| formula | space group | theory | calculated Eg [eV] |
|---|---|---|---|
| AlB₂N₄Sc | P4̄2m | HSE03 | 3.17 |